At the r2SCAN with half a core hole level, an O atom (neighbours Ga at 1.90 Å (which has 4 O), Zn at 2.14 Å (4 O), In at 2.18 Å (4 O), Zn at 2.22 Å (4 O); 2.51 Å from the defect) at an O vacancy (charge +2; the missing O was bonded to 1 Ga and 3 Zn; nearest metals Zn at 2.1 Å, Zn at 2.1 Å, Ga at 2.1 Å, Zn at 2.3 Å and Ga at 3.1 Å) in amorphous InGaZnO4 (a-InGaZnO4) (broadening = 1 eV, energy calibrated to expt. ZnO peak) (remark: not checked against measurements; a learned potential made the glass) shows an O K-edge XAS peak cross-section (1st of 3 peaks) of 1.24 Mb, an absolute height of the 2nd of 3 peaks in the oxygen K-edge absorption spectrum of 1.24 Mb and an O K-edge NEXAFS cross section at the 3rd of 3 maxima of 0.52 Mb.
At the r2SCAN with half a core hole level, an O atom (neighbours Zn at 2.01 Å (which has 4 O), Zn at 2.03 Å (4 O), In at 2.14 Å (5 O), In at 2.31 Å (4 O); 2.43 Å from the defect) at an O vacancy (charge 0; the missing O was bonded to 3 In and 1 Ga; nearest metals Ga at 1.6 Å, In at 1.9 Å, In at 2.4 Å, In at 2.4 Å and Ga at 3.5 Å) in amorphous In-Ga-Zn oxide (In:Ga:Zn = 2:1:2) (1 eV broadening, energy scale calibrated to ZnO's measured peak) (remark: not checked against measurements; a learned potential made the glass) shows an O K-edge XAS peak cross-section (1st of 4 peaks) of 0.90 Mb, an absolute height of the 2nd of 4 peaks in the oxygen K-edge absorption spectrum of 1.01 Mb, an O K-edge NEXAFS cross section at the 3rd of 4 maxima of 0.96 Mb and an oxygen K-edge X-ray absorption cross section at peak 4 of 4 of 0.70 Mb.
At the LAK with a full core hole on r2SCAN geometries level, an O atom (neighbours Ga at 1.83 Å (which has 4 O), Zn at 1.96 Å (4 O), In at 2.04 Å (5 O)) in amorphous phase of In-Ga-Zn-O with 5:1:6 cation stoichiometry (undefected host, quenched structure no. 1, broadening width 1 eV, energies corrected to reproduce the experimental peak in ZnO) (remark: not checked against measurements; a learned potential made the glass) shows an O K-edge XAS peak cross-section (1st of 2 peaks) of 0.67 Mb and an absolute height of the 2nd of 2 peaks in the oxygen K-edge absorption spectrum of 1.28 Mb.
At the LAK with a full core hole on r2SCAN geometries level, an O atom (neighbours Zn at 1.87 Å (which has 3 O), Ga at 1.88 Å (5 O), Zn at 2.09 Å (4 O), In at 2.36 Å (6 O); 2.41 Å from the defect) at an O vacancy (charge +2; the missing O was bonded to 1 Ga and 3 Zn; nearest metals Zn at 2.2 Å, Zn at 2.4 Å, Ga at 2.7 Å, Zn at 2.9 Å and In at 3.5 Å) in amorphous phase of In-Ga-Zn-O with 1:2:1 cation stoichiometry (broadening = 1 eV, energy calibrated to expt. ZnO peak) (remark: not checked against measurements; a learned potential made the glass) shows an O K-edge XAS peak cross-section (1st of 3 peaks) of 1.08 Mb, an absolute height of the 2nd of 3 peaks in the oxygen K-edge absorption spectrum of 0.68 Mb and an O K-edge NEXAFS cross section at the 3rd of 3 maxima of 0.49 Mb.
According to LAK with a full core hole on r2SCAN geometries, an O atom (neighbours Ga at 2.02 Å (which has 6 O), In at 2.17 Å (6 O), In at 2.19 Å (6 O), In at 2.22 Å (6 O)) in amorphous In-Ga-Zn oxide (In:Ga:Zn = 3:1:2) (defect-free, quenched sample 3, 1 eV broadening, energy scale calibrated to ZnO's measured peak) (remark: not checked against measurements; a learned potential made the glass) has an O K-edge XAS peak cross-section (1st of 2 peaks) of 0.77 Mb and an absolute height of the 2nd of 2 peaks in the oxygen K-edge absorption spectrum of 1.13 Mb.
According to LAK with a full core hole on r2SCAN geometries, an O atom (neighbours Ga at 1.82 Å (which has 4 O), Zn at 1.93 Å (4 O), In at 2.29 Å (6 O)) in amorphous phase of In-Ga-Zn-O with 1:1:2 cation stoichiometry (undefected host, quenched structure no. 4, broadening width 1 eV, energies corrected to reproduce the experimental peak in ZnO) (remark: not checked against measurements; a learned potential made the glass) has an O K-edge XAS peak cross-section (1st of 2 peaks) of 1.02 Mb and an absolute height of the 2nd of 2 peaks in the oxygen K-edge absorption spectrum of 0.38 Mb.
According to r2SCAN with half a core hole, an O atom (of a hydroxyl; neighbours In at 2.11 Å (which has 6 O), In at 2.13 Å (6 O); H at 0.973 Å; 0.97 Å from the defect) at interstitial H (charge +1; as a hydroxyl; nearest metals In at 2.6 Å, In at 2.6 Å, Ga at 2.7 Å, In at 3.1 Å and Zn at 3.2 Å) in amorphous phase of In-Ga-Zn-O with 10:1:1 cation stoichiometry (broadening = 1 eV, energy calibrated to expt. ZnO peak) (remark: not checked against measurements; a learned potential made the glass) has an O K-edge XAS peak cross-section (1st of 2 peaks) of 1.11 Mb and an absolute height of the 2nd of 2 peaks in the oxygen K-edge absorption spectrum of 0.55 Mb.
At the LAK with a full core hole on r2SCAN geometries level, an O atom (neighbours Ga at 1.84 Å (which has 4 O), In at 2.08 Å (5 O), In at 2.10 Å (5 O)) in amorphous In-Ga-O with In:Ga = 1:1 (undefected host, quenched structure no. 3, broadening width 1 eV, energies corrected to reproduce the experimental peak in ZnO) (remark: not checked against measurements; a learned potential made the glass) shows an O K-edge XAS peak cross-section (1st of 4 peaks) of 0.80 Mb, an absolute height of the 2nd of 4 peaks in the oxygen K-edge absorption spectrum of 0.80 Mb, an O K-edge NEXAFS cross section at the 3rd of 4 maxima of 0.92 Mb and an oxygen K-edge X-ray absorption cross section at peak 4 of 4 of 0.37 Mb.
According to LAK with a full core hole on r2SCAN geometries, an O atom (neighbours Ga at 1.90 Å (which has 5 O), Ga at 1.93 Å (5 O), Ga at 2.00 Å (5 O)) in amorphous Ga2O3 (defect-free, quenched sample 1, 1 eV broadening, energy scale calibrated to ZnO's measured peak) (remark: not checked against measurements; a learned potential made the glass) has an O K-edge XAS peak cross-section (1st of 4 peaks) of 1.33 Mb, an absolute height of the 2nd of 4 peaks in the oxygen K-edge absorption spectrum of 0.84 Mb, an O K-edge NEXAFS cross section at the 3rd of 4 maxima of 0.47 Mb and an oxygen K-edge X-ray absorption cross section at peak 4 of 4 of 0.43 Mb.
At the LAK with a full core hole on r2SCAN geometries level, an O atom (neighbours Ga at 1.92 Å (which has 5 O), Ga at 1.95 Å (5 O), In at 2.11 Å (5 O)) in amorphous In-Ga-O with In:Ga = 3:1 (undefected host, quenched structure no. 1, broadening width 1 eV, energies corrected to reproduce the experimental peak in ZnO) (remark: not checked against measurements; a learned potential made the glass) shows an O K-edge XAS peak cross-section (1st of 3 peaks) of 0.97 Mb, an absolute height of the 2nd of 3 peaks in the oxygen K-edge absorption spectrum of 0.50 Mb and an O K-edge NEXAFS cross section at the 3rd of 3 maxima of 0.69 Mb.
According to r2SCAN with half a core hole, an O atom (neighbours Ga at 1.86 Å (which has 4 O), Zn at 1.93 Å (4 O), In at 2.28 Å (5 O), In at 2.63 Å (4 O); 2.73 Å from the defect) at an O vacancy (charge 0; the missing O was bonded to 2 In and 2 Zn; nearest metals In at 1.8 Å, In at 2.2 Å, Zn at 2.4 Å, Zn at 3.0 Å and Zn at 3.4 Å) in amorphous phase of In-Ga-Zn-O with 1:1:4 cation stoichiometry (broadening = 1 eV, energy calibrated to expt. ZnO peak) (remark: not checked against measurements; a learned potential made the glass; it may ionize in a larger cell) has an O K-edge XAS peak cross-section (1st of 2 peaks) of 1.37 Mb and an absolute height of the 2nd of 2 peaks in the oxygen K-edge absorption spectrum of 0.45 Mb.
According to r2SCAN with a full core hole, an O atom (of a hydroxyl; neighbours Zn at 1.98 Å (which has 5 O), In at 2.06 Å (5 O); H at 0.985 Å; 0.98 Å from the defect) at interstitial H (charge +1; as a hydroxyl; nearest metals Zn at 2.5 Å, In at 2.5 Å, In at 2.6 Å, Ga at 2.7 Å and In at 3.1 Å) in amorphous phase of In-Ga-Zn-O with 2:1:1 cation stoichiometry (broadening = 1 eV, energy calibrated to expt. ZnO peak) (remark: not checked against measurements; a learned potential made the glass) has an O K-edge XAS peak cross-section (1st of 2 peaks) of 1.23 Mb and an absolute height of the 2nd of 2 peaks in the oxygen K-edge absorption spectrum of 0.77 Mb.
According to LAK with a full core hole on r2SCAN geometries, an O atom (neighbours Zn at 1.94 Å (which has 4 O), In at 2.05 Å (5 O), In at 2.16 Å (5 O)) in amorphous phase of In-Ga-Zn-O with 4:2:3 cation stoichiometry (undefected host, quenched structure no. 1, broadening width 1 eV, energies corrected to reproduce the experimental peak in ZnO) (remark: not checked against measurements; a learned potential made the glass) has an O K-edge XAS peak cross-section (1st of 4 peaks) of 0.97 Mb, an absolute height of the 2nd of 4 peaks in the oxygen K-edge absorption spectrum of 0.85 Mb, an O K-edge NEXAFS cross section at the 3rd of 4 maxima of 0.68 Mb and an oxygen K-edge X-ray absorption cross section at peak 4 of 4 of 0.41 Mb.
At the LAK with a full core hole on r2SCAN geometries level, an O atom (neighbours Zn at 1.96 Å (which has 4 O), Zn at 1.99 Å (4 O), Zn at 2.06 Å (5 O), In at 2.12 Å (5 O)) in amorphous In-Zn-O with In:Zn = 1:3 (undefected host, quenched structure no. 2, broadening width 1 eV, energies corrected to reproduce the experimental peak in ZnO) (remark: not checked against measurements; a learned potential made the glass) shows an O K-edge XAS peak cross-section (1st of 2 peaks) of 0.92 Mb and an absolute height of the 2nd of 2 peaks in the oxygen K-edge absorption spectrum of 0.69 Mb.
At the LAK with a full core hole on r2SCAN geometries level, an O atom (neighbours Ga at 1.99 Å (which has 5 O), In at 2.16 Å (5 O), Ga at 2.20 Å (5 O), In at 2.38 Å (6 O)) in amorphous phase of In-Ga-Zn-O with 3:1:1 cation stoichiometry (undefected host, quenched structure no. 2, broadening width 1 eV, energies corrected to reproduce the experimental peak in ZnO) (remark: not checked against measurements; a learned potential made the glass) shows an O K-edge XAS peak cross-section (1st of 3 peaks) of 0.89 Mb, an absolute height of the 2nd of 3 peaks in the oxygen K-edge absorption spectrum of 0.83 Mb and an O K-edge NEXAFS cross section at the 3rd of 3 maxima of 0.32 Mb.
At the r2SCAN with a full core hole level, an O atom (neighbours Ga at 1.93 Å (which has 4 O), Zn at 1.99 Å (4 O), Zn at 2.01 Å (4 O), In at 2.32 Å (5 O)) in amorphous phase of In-Ga-Zn-O with 1:3:2 cation stoichiometry (undefected host, quenched structure no. 1, broadening width 1 eV, energies corrected to reproduce the experimental peak in ZnO) (remark: not checked against measurements; a learned potential made the glass) shows an O K-edge XAS peak cross-section (1st of 3 peaks) of 1.25 Mb, an absolute height of the 2nd of 3 peaks in the oxygen K-edge absorption spectrum of 0.49 Mb and an O K-edge NEXAFS cross section at the 3rd of 3 maxima of 0.43 Mb.
At the r2SCAN with half a core hole level, an O atom (neighbours Ga at 1.82 Å (which has 4 O), Zn at 1.90 Å (4 O), Ga at 2.06 Å (5 O)) in amorphous phase of In-Ga-Zn-O with 1:3:6 cation stoichiometry (undefected host, quenched structure no. 3, broadening width 1 eV, energies corrected to reproduce the experimental peak in ZnO) (remark: not checked against measurements; a learned potential made the glass) shows an O K-edge XAS peak cross-section (1st of 3 peaks) of 0.84 Mb, an absolute height of the 2nd of 3 peaks in the oxygen K-edge absorption spectrum of 1.13 Mb and an O K-edge NEXAFS cross section at the 3rd of 3 maxima of 0.73 Mb.
According to r2SCAN with half a core hole, an O atom (neighbours Ga at 1.87 Å (which has 4 O), Ga at 1.87 Å (5 O), Ga at 1.90 Å (5 O)) in amorphous In-Ga-Zn oxide (In:Ga:Zn = 2:2:1) (defect-free, quenched sample 2, 1 eV broadening, energy scale calibrated to ZnO's measured peak) (remark: not checked against measurements; a learned potential made the glass) has a X-ray absorption cross section at the single peak of the oxygen K edge of 1.70 Mb.
According to r2SCAN with a full core hole, an O atom (neighbours Ga at 1.85 Å (which has 5 O), In at 2.07 Å (6 O), In at 2.17 Å (6 O)) in amorphous phase of In-Ga-Zn-O with 4:1:1 cation stoichiometry (undefected host, quenched structure no. 4, broadening width 1 eV, energies corrected to reproduce the experimental peak in ZnO) (remark: not checked against measurements; a learned potential made the glass) has an O K-edge XAS peak cross-section (1st of 2 peaks) of 1.20 Mb and an absolute height of the 2nd of 2 peaks in the oxygen K-edge absorption spectrum of 0.75 Mb.
At the r2SCAN with half a core hole level, an O atom (neighbours In at 2.09 Å (which has 6 O), In at 2.14 Å (5 O), In at 2.17 Å (6 O), In at 2.20 Å (5 O); 3.01 Å from the defect) at an O vacancy (charge 0; the missing O was bonded to 4 In; nearest metals In at 1.6 Å, In at 1.8 Å, In at 2.2 Å, In at 2.5 Å and In at 3.6 Å) in amorphous In2O3 (a-In2O3) (broadening = 1 eV, energy calibrated to expt. ZnO peak) (remark: not checked against measurements; a learned potential made the glass) shows an O K-edge XAS peak cross-section (1st of 2 peaks) of 0.83 Mb and an absolute height of the 2nd of 2 peaks in the oxygen K-edge absorption spectrum of 1.09 Mb.